Calculated properties

ScN (scandium nitride) (Fm3̄m, #225), fixed NbN cell
functional: GGA-PBE
density of electronic states g(E) within roughly 0.2 eV on either side of the Fermi level: 0.026 states/eV per atom